Computed values

Within an optimally tuned hybrid (PBE-based, with a spin-orbit correction), rhombohedral AgScO2 (R-3m, No. 166) is found to have a calculated difference between the minimum direct gap and the fundamental gap with the optimally tuned hybrid functional of 1.10 eV.

KVCl6 (R-3) was studied in DD-RSH-CAM, where its calculated excess of the smallest direct bandgap over the fundamental bandgap at the DD-RSH-CAM level equals 0.05 eV.